Computed values

HoMnTeO6 (C2/c) / r2SCAN+U / mean electron effective mass 15.00 electron masses